{"formula": "tetragonal Ag₄AuZn₅ intermetallic", "sg": "P4/mmm", "xc": "r2SCAN meta-GGA", "imaginary part of the interband dielectric function at 3 eV": 10, "imaginary part of the interband dielectric function at 5 eV": 3.1}
{"formula": "tetragonal Sr₂Pt₃AgIn₄ intermetallic", "sg": "P4̄m2", "xc": "r2SCAN meta-GGA", "density [g/cm³]": 9.25}
{"formula": "monoclinic Sr₂Pt₂In₃Sn intermetallic", "sg": "Cm", "xc": "r2SCAN meta-GGA", "optical absorption per unit volume of a small spherical particle in water between 400 and 700 nm [μm²/μm³]": 19, "optical absorption per unit volume of a small spherical particle in water between 700 and 1350 nm [μm²/μm³]": 6.5}
{"formula": "rhombohedral AsBi₃O₇", "sg": "R3m", "xc": "r2SCAN meta-GGA", "number of 4p electrons per arsenic atom in filled states": 1.2, "normalized first moment of the occupied As 4p projected density of states about the VBM [eV]": -5.21, "number of 2p electrons per oxygen atom in filled states": 5.0, "normalized first moment of the occupied O 2p projected density of states about the VBM [eV]": -2.72}
{"formula": "Na2BeCl4", "sg": "Pnma", "xc": "r2SCAN meta-GGA", "computed E_gap [eV]": 6.35}
{"formula": "tetragonal CuMg₃₀ZnO₃₂ (copper magnesium zinc oxide)", "sg": "P4/mmm", "xc": "r²SCAN+U", "volume per atom [Å³ per atom]": 9.3}
{"formula": "tetragonal Cu₃Mn₃O₈ (copper manganese oxide)", "sg": "P4₃2₁2", "xc": "r²SCAN+U", "magnetic moment per atom [μB/atom]": 0.57}
{"formula": "orthorhombic InLiSSe", "sg": "I2₁2₁2₁", "xc": "r²SCAN+SOC", "bandgap (r2SCAN, SOC included) [eV]": 2.33}
{"formula": "orthorhombic MgHf₂ZrN₄ (magnesium hafnium zirconium nitride)", "sg": "Imma", "xc": "r2SCAN meta-GGA", "dip position in the reflection spectrum [nm]": 450, "dip reflectivity R_dip [%]": 5}
{"formula": "CuAuGa2Se4", "sg": "I-42m", "xc": "r2SCAN meta-GGA", "dip position in the reflection spectrum [nm]": 520, "dip reflectivity R_dip [%]": 26}
{"formula": "rhombohedral Ni₄Ga₃ intermetallic", "sg": "R3̄", "xc": "r2SCAN meta-GGA", "spectral reflectance R(λ) at 450 nm [%]": 38, "spectral reflectance R(λ) at 550 nm [%]": 45, "spectral reflectance R(λ) at 633 nm [%]": 53, "spectral reflectance R(λ) at 650 nm [%]": 54}
{"formula": "tetragonal LaFeCoP₂ (lanthanum iron cobalt phosphide)", "sg": "I4̄m2", "xc": "r2SCAN meta-GGA", "remark": "metallic, and in good metals electrons carry most of the heat", "B/G": 1.64, "longitudinal sound velocity [km/s]": 6.09, "shear wave velocity [km/s]": 3.53, "mean acoustic wave velocity [km/s]": 3.92, "Debye temperature (ΘD) [K]": 465, "amorphous limit of the lattice thermal conductivity [W/m·K]": 1.2}
{"formula": "cubic C₂ClCoNa₃O₆", "sg": "Fd3̄", "xc": "r²SCAN+U", "number of 3p electrons per chlorine atom in filled states": 5.8, "normalized first moment of the occupied Cl 3p projected density of states about the VBM [eV]": -2.01}
{"formula": "orthorhombic TaNiB (tantalum nickel boride)", "sg": "Pnma", "xc": "r2SCAN meta-GGA", "DOS(EF) [per eV per atom]": 0.077}
{"formula": "cubic MoCr₄Ir intermetallic", "sg": "F4̄3m", "xc": "r2SCAN meta-GGA", "imaginary part of the interband dielectric function at 3 eV": 22, "imaginary part of the interband dielectric function at 5 eV": 14}
{"formula": "hexagonal BaFe₂In₉ intermetallic", "sg": "P6/mmm", "xc": "r2SCAN meta-GGA", "EFG Vzz (Ba) [×10²¹ V/m²]": -0.70, "Ba quadrupolar asymmetry parameter ηQ": 0.32, "Ba quadrupolar coupling constant CQ (absolute value) [MHz]": 3.98, "max. NQR freq. (Ba) [MHz]": 2.03, "EFG Vzz (Fe) [×10²¹ V/m²]": 4.35, "Fe quadrupolar asymmetry parameter ηQ": 0.16}